DFT results

LDA run on smithsonite (ZnCO3) finished: electron effective mass = 0.70 m_e